Q: What does DFT (r2SCAN) give for YB6 (Pm-3m)?
A: The 800 nm reflectivity is 86 % and the polarization contrast in reflectance at 800 nm is 0 points.